DFT results

| Formula | Symmetry | Functional | Remark | Magnetization M [μB/atom] |
|---|---|---|---|---|
| RuOsGe3 | Pnc2 | r2SCAN+rVV10 | - | 0.0 |
| Ga2S3 (gallium(III) sulfide) | Imm2 | DFT (PBEsol) | - | 0.0 |
| Si4CH3Cl | P3 | HSE06+D3 | - | 0.0 |
| AlGaPt2Ta2 | R3m | HSE06 hybrid DFT | - | 0.0 |
| Al2AsHTe | P3m1 | DFT (PBEsol) | - | 0.0 |
| CaCoAsF | P4/nmm | r2SCAN meta-GGA | the magnetic order is undecided | 0.1 |
| LiIn3 | Pm-3m | r2SCAN+rVV10 | - | 0.0 |
| MgSbSe2I | C2/m | r2SCAN+rVV10 | - | 0.0 |
| Sc3AsSe2Cl2 | Immm | HSE06+D3 | - | 0.0 |
| Tl6Si2O7 | R-3 | DFT-LDA | - | 0.0 |
| Be2HfH | P-6m2 | rev-vdW-DF2 | - | 0.0 |
| tetragonal double perovskite barium holmium tantalate | - | r2SCAN meta-GGA | 4f moments left out | 0.0 |
| LiAlO2 (lithium aluminum oxide) | I4_1/amd | HSE06 hybrid DFT | - | 0.0 |
| K3Cd2ZnSb3 | P-62m | r2SCAN+rVV10 | - | 0.0 |
| Sn3Mg4Sr | P4/mmm | r2SCAN meta-GGA | - | 0.0 |
| TlKO | C2/m | r2SCAN+rVV10 | - | 0.0 |
| Sc2Y2Ge2C | I4/mmm | r2SCAN meta-GGA | - | 0.0 |
| BaRa3I8 | Pm-3m | r2SCAN+rVV10 | - | 0.0 |
| TaO2F (tantalum dioxyfluoride) | P4/mmm | r2SCAN meta-GGA | - | 0.0 |
| Rb4Na2O6 | Immm | r2SCAN meta-GGA | - | 0.0 |
| PbZrO3 | R3c | DFT (PBEsol) | - | 0.0 |
| NbHoC2 | Fd-3m | r2SCAN meta-GGA | 4f moments left out | 0.0 |
| Cd(OH)Br (cadmium hydroxybromide) | R3m | r2SCAN+rVV10 | - | 0.0 |
| InSc2Au3O6 | P6_3/mcm | r2SCAN+rVV10 | - | 0.0 |
| NH4GaBr4 | I4_1/a | HSE06+D3 | - | 0.0 |
| TlGeCl3 | R3c | rev-vdW-DF2 | - | 0.0 |
| GaNb2Sb3 | P-4m2 | DFT (PBEsol) | - | 0.0 |
| Al4NiLa | Cmcm | r2SCAN meta-GGA | - | 0.0 |
| Ac4OsBr4 | C2/c | r2SCAN meta-GGA | - | 0.0 |
| ZrLi2P2 | P-3m1 | r2SCAN meta-GGA | - | 0.0 |
| Al2Nd2Sr3O9 | I4/mmm | r2SCAN+rVV10 | 4f moments left out | 0.0 |
| Tl4OHCl3 | R3 | vdW-DF-cx | - | 0.0 |